| Crystal | Case | Method | Remark | Result |
|---|---|---|---|---|
| SiGe (F-43m) with B on 1.56% of the Si sites (3.7×10²⁰ cm⁻³) | ordered alloy, periodic array of neutral dopants, at the undoped r2SCAN lattice | r2SCAN meta-GGA | the same calculation in HSE06 missed its lab check | spin-orbit correction to the optical mass of the rigid-band host at equal hole concentration 14 % |
| 3C-SiC (F-43m) with Te on 1.56% of the C sites (7.6×10²⁰ cm⁻³) | periodic array of neutral dopants, at the undoped r2SCAN lattice | r2SCAN meta-GGA | the same calculation in HSE06 missed its lab check | spin-orbit correction to the optical effective mass m*<sub>opt</sub> in a rigid-band model of the pristine host at equal electron density 0.0 % |